First-principles data

the reaction Ni(Me-amd)2(g) + SiH2I2(g) → NiSi(s) + 2 HMe-amd(g) + I2(g), HMe-amd: N,N'-dimethylacetamidine, Me-amd: N,N'-dimethylacetamidinate | RPBE//rev-vdW-DF2 (remark: this method missed its lab check, putting depositions too far uphill) | electronic energy of reaction -1.09 eV | ΔG at 200 °C with each gas at 1 bar -1.50 eV | ΔG at 300 °C with each gas at 1 bar -1.62 eV | ΔG at 400 °C with each gas at 1 bar -1.73 eV
the reaction Ir(MeCp)(chd)(g) + 63/2 H2O2(g) → Ir(s) + 12 CO2(g) + 39 H2O(g), chd: 1,3-cyclohexadiene | optB88-vdW//rev-vdW-DF2 (remark: this method missed its lab check, putting depositions too far uphill) | electronic energy of reaction -98.08 eV | ΔG at 200 °C with each gas at 1 bar -110.71 eV | ΔG at 300 °C with each gas at 1 bar -113.21 eV | ΔG at 400 °C with each gas at 1 bar -115.64 eV
reaction IrCp(CO)2(g) + Al(CH3)3(g) + H2(g) → IrAl(s) + CpH(g) + 1/3 C2H2(g) + 2 CO(g) + 7/3 CH4(g) | r2SCAN+rVV10//rev-vdW-DF2 (remark: this method missed its lab check, putting depositions too far uphill) | electronic energy of reaction -1.30 eV | ΔG at 200 °C with each gas at 1 bar -2.73 eV | ΔG at 300 °C with each gas at 1 bar -3.03 eV | ΔG at 400 °C with each gas at 1 bar -3.32 eV
reaction MoCl5(g) + 5/2 SiH4(g) → Mo(s) + 5/2 SiCl2(g) + 5 H2(g), per Mo atom deposited | RPBE//rev-vdW-DF2 (remark: this method missed its lab check, putting depositions too far uphill) | electronic energy of reaction 0.28 eV | ΔG at 200 °C with each gas at 1 bar -2.42 eV | ΔG at 300 °C with each gas at 1 bar -2.93 eV | ΔG at 400 °C with each gas at 1 bar -3.44 eV
the reaction 2 Al(CH3CH(CH2)CH3)3(g) + NiCp(NO)(g) → NiAl(s) + AlCp(g) + 6 CH3C(CH2)CH3(g) + 3 H2(g) + NO(g) | rev-vdW-DF2 (remark: this method missed its lab check, putting depositions too far uphill) | electronic energy of reaction 4.58 eV | ΔG at 200 °C with each gas at 1 bar -2.00 eV | ΔG at 300 °C with each gas at 1 bar -3.18 eV | ΔG at 400 °C with each gas at 1 bar -4.36 eV
reaction 1/2 [RhCl(CO)2]2(g) + 1/3 NH3(g) → Rh(s) + 2 CO(g) + 1/6 N2(g) + HCl(g) | r2SCAN+rVV10//rev-vdW-DF2 (remark: this method missed its lab check, putting depositions too far uphill) | electronic energy of reaction 2.08 eV | ΔG at 200 °C with each gas at 1 bar 0.33 eV | ΔG at 300 °C with each gas at 1 bar 0.01 eV | ΔG at 400 °C with each gas at 1 bar -0.30 eV
reaction Ni2Si(s) + SiH4(g) → 2 NiSi(s) + 2 H2(g) | r2SCAN+rVV10//rev-vdW-DF2 (remark: not checked against measurements) | electronic energy of reaction -0.51 eV | ΔG at 200 °C with each gas at 1 bar -1.00 eV | ΔG at 300 °C with each gas at 1 bar -1.09 eV | ΔG at 400 °C with each gas at 1 bar -1.19 eV
the reaction Co(CH2CHCH2)(CO)3(g) + AlH(CH3)2(g) → CoAl(s) + 5/2 C2H2(g) + 3 CO(g) + 7/2 H2(g) | rev-vdW-DF2 (remark: this method missed its lab check, putting depositions too far uphill) | electronic energy of reaction 7.46 eV | ΔG at 200 °C with each gas at 1 bar 2.38 eV | ΔG at 300 °C with each gas at 1 bar 1.50 eV | ΔG at 400 °C with each gas at 1 bar 0.61 eV
reaction 3 Ir(EtCp)(cod)(g) + 5 SiH3N(CH3)2(g) → Ir3Si5(s) + 3 cyclo[C(CHCH3)CHCHCHCH](g) + 3 CHCCCH(g) + 17/2 C2H2(g) + 5 HCN(g) + 28 H2(g), cod: 1,5-cyclooctadiene | RPBE//rev-vdW-DF2 (remark: this method missed its lab check, putting depositions too far uphill) | electronic energy of reaction 40.17 eV | ΔG at 200 °C with each gas at 1 bar 6.98 eV | ΔG at 300 °C with each gas at 1 bar 1.36 eV | ΔG at 400 °C with each gas at 1 bar -4.35 eV
the reaction 2 Ni(PF3)4(g) + SiCl4(g) + 2 H2(g) → Ni2Si(s) + 8 PF3(g) + 4 HCl(g) | optB88-vdW//rev-vdW-DF2 (remark: this method missed its lab check, putting depositions too far uphill) | electronic energy of reaction 5.46 eV | ΔG at 200 °C with each gas at 1 bar -0.37 eV | ΔG at 300 °C with each gas at 1 bar -1.47 eV | ΔG at 400 °C with each gas at 1 bar -2.56 eV
the reaction RuCl2(CO)3(g) + H2O(g) → Ru(s) + 3 CO(g) + 1/2 O2(g) + 2 HCl(g) | rev-vdW-DF2 (remark: this method missed its lab check, putting depositions too far uphill) | electronic energy of reaction 4.65 eV | ΔG at 200 °C with each gas at 1 bar 2.06 eV | ΔG at 300 °C with each gas at 1 bar 1.59 eV | ΔG at 400 °C with each gas at 1 bar 1.13 eV
reaction MoH2Cp2(g) + 7 SiHCl3(g) → MoSi2(s) + 5 SiCl4(g) + 5 C2H2(g) + 4 H2(g) + HCl(g) | optB88-vdW//rev-vdW-DF2 (remark: this method missed its lab check, putting depositions too far uphill) | electronic energy of reaction 10.18 eV | ΔG at 200 °C with each gas at 1 bar 5.09 eV | ΔG at 300 °C with each gas at 1 bar 4.16 eV | ΔG at 400 °C with each gas at 1 bar 3.21 eV